Simulation summary

Compound	Space group	Case	Functional	Computed smallest direct gap [eV]
YMoN3	#40	-	GLLB-SC	2.430
HfTi2GeC4	P3m1	on the lattice of HfTi2SiC4	EV93	1.120
LiCaBO3	P-1	-	HSE06	6.607
AlBN2	#6	+2.4% (100) biaxial strain	LDA	3.220